Calculated properties

1. baddeleyite-type hafnium oxide, missing Hf atom complexed with an interstitial Li atom (v_Hf–Li_i): DFT-r2SCAN metastable transition level ε(2−/−) measured from the VBM 1.04 eV